According to HSE12s, Cd3Mg2S5 (100) (I-4m2) (thickness t = 6.1 Å) has an IP of 6.6 eV.
According to LDA, Al2Ge2O7 (001) (C2/c) (thickness t = 13.7 Å) has an IP of 8.1 eV.
At the HSE06 level, Cs2PdSb2 (010) (Cmcm) (thickness t = 22.6 Å) shows an IP of 2.6 eV.
At the PBEsol level, FrLiPo (100) (P4/nmm) (thickness t = 7.7 Å) shows an IP of 3.9 eV.